DFT-PBEsol run on triclinic indium gallium arsenide (InGa2As3) (space group P1, #1), neutral Ga_{i} center, 24-site supercell, all Δμ = 0 relative to the elemental phases (remark: doubtful) finished: formation energy = 2.13 eV
DFT (r2SCAN) run on MoCr3B4 (space group Amm2), neutral Cr vacancy (site 2 of 2), 24-atom cell, from the pure elements (remark: doubtful: it includes the strain energy of another functional's geometry) finished: formation energy = 2.16 eV
PET-OMAD-S (machine-learned potential) run on Ca4In4Sb3As (space group R3m) finished: bulk elastic modulus = 39 GPa
PET-OMat-S (machine-learned potential) run on monoclinic tungsten molybdenum telluride (WMoTe4) (space group Pm, #6), 2D slab, number of layers: 1 (remark: doubtful: it includes the strain energy of another functional's geometry) finished: ΔEf = -0.18 eV per atom